Computed values

As measured, BeF2 (phase not stated) has a formation enthalpy of -242.3 kcal/mol. We ran DFT (r2SCAN) on alpha-cristobalite-type beryllium fluoride and found that its enthalpy of formation is -3.5 eV atom⁻¹.
We ran DFT (r2SCAN) on VMoSb$_{4}$ (Cm) and found that its enthalpy of formation is -0.1 eV atom⁻¹.
When Ti$_{5}$FeRu$_{4}$ (P4/mmm) is calculated with DFT (r2SCAN), the enthalpy of formation is -0.7 eV atom⁻¹.
When YNiZn$_{3}$ (P2$_{1}$/m) is calculated with DFT (r2SCAN), the enthalpy of formation is -0.3 eV atom⁻¹.
When Y$_{6}$RuCu$_{5}$ (Cmmm) is calculated with DFT (r2SCAN), the enthalpy of formation is -0.2 eV atom⁻¹.
When LaAgAu (P$\bar{6}$m2) is calculated with DFT (r2SCAN), the enthalpy of formation is -0.6 eV atom⁻¹.
We ran r2SCAN+rVV10 on Pa$_{3}$Sb$_{4}$ (I$\bar{4}$3d) and found that its enthalpy of formation is -0.6 eV atom⁻¹.
We ran DFT (r2SCAN) on YNbNi (Pmmn) and found that its enthalpy of formation is -0.2 eV atom⁻¹.
We ran DFT (r2SCAN) on Hf2V3Fe (R-3m) and found that its enthalpy of formation is -0.1 eV atom⁻¹.
We ran DFT (r2SCAN) on Cs$_{2}$Sn$_{2}$Ge$_{2}$O$_{7}$ (P$\bar{3}$m1) and found that its enthalpy of formation is -1.8 eV atom⁻¹.
As measured, CeAl4 (phase not stated) has a formation enthalpy of -175.73 kJ/mol (298 K). When CeAl$_{4}$ (I4/mmm) is calculated with DFT (r2SCAN), the enthalpy of formation is -0.3 eV atom⁻¹.
We ran DFT (r2SCAN) on Pd$_{8}$P$_{2}$Te (C2/m) and found that its enthalpy of formation is -0.4 eV atom⁻¹.
We ran r2SCAN+rVV10 on CaAgSbTe$_{3}$ (P2$_{1}$/m) and found that its enthalpy of formation is -0.6 eV atom⁻¹.
We ran r2SCAN+U on Sr$_{2}$CrZrO$_{6}$ (I4/m) and found that its enthalpy of formation is -3.1 eV atom⁻¹.
We ran r2SCAN+rVV10 on Sr3La3MgTe8 (R-3m) and found that its enthalpy of formation is -1.8 eV atom⁻¹.
When Ba$_{2}$InAlTe$_{5}$ (Cmc2$_{1}$) is calculated with r2SCAN+rVV10, the enthalpy of formation is -1.2 eV atom⁻¹.